Simulation summary

α-cristobalite SiO2(101) terminated by 4.9 non-geminal single silanol groups per nm², reaction O-VCl3* + H2O → O-VCl2(OH)* + HCl (co-reactant's ligand exchange; following O-H* + VCl4 → O-VCl3* + HCl; the grafted V is bonded to one O and one OH of the surface), lateral cell area of 1.63 nm² by transition-state theory on RPBE//r2SCAN+rVV10 (remark: r2SCAN+rVV10 missed its lab check on barriers) -> lg(r/s⁻¹) per free surface site, gas → TS, 1 Torr, 200 °C 2.3, lg(r/s⁻¹) per free surface site, gas → TS, 1 Torr, 300 °C 2.2, lg(r/s⁻¹) per free surface site, gas → TS, 1 Torr, 400 °C 2.1, log₁₀ of the first-order rate constant for reaction from the adsorbed state, in s⁻¹, at 100 °C 5.6, log₁₀ of the first-order rate constant for reaction from the adsorbed state, in s⁻¹, at 200 °C 7.0, log₁₀ of the first-order rate constant for reaction from the adsorbed state, in s⁻¹, at 300 °C 7.9
Si(100)-(2×1):H (one H per dimer atom), reaction Si-H* + ZrI4 → Si-ZrI3* + HI (ligand exchange on a hydrogen-ended surface), lateral cell size 1.18 nm² by transition-state theory on r2SCAN+rVV10 (remark: not checked against measurements) -> log_10 r for barrier crossing from the gas phase (r in s⁻¹ per unoccupied site, p = 1 Torr, T = 100 °C) -16.3, log_10 r for barrier crossing from the gas phase (r in s⁻¹ per unoccupied site, p = 1 Torr, T = 200 °C) -12.9, log_10 r for barrier crossing from the gas phase (r in s⁻¹ per unoccupied site, p = 1 Torr, T = 300 °C) -10.7, log_10 r for barrier crossing from the gas phase (r in s⁻¹ per unoccupied site, p = 1 Torr, T = 400 °C) -9.1, log10 of the first-order rate constant in s⁻¹ for barrier crossing from the adsorbed state at 100 °C -9.0, log10 of the first-order rate constant in s⁻¹ for barrier crossing from the adsorbed state at 200 °C -4.5